According to HSE06 on r2SCAN+rVV10 geometries, a free-standing (100) film of 6 cation layers cut from antipolar orthorhombic (Pbca) Hf0.5Zr0.5O2 (indexed on a 10.0 × 5.2 × 5.1 Å cell, Hf and Zr in alternate planes, with 1 HCl taken up on each face per 27 Å² cell) (remark: not checked against measurements; sensitive to the arrangement of H) has a magnitude of the difference between its faces' vacuum levels of 0.00 eV.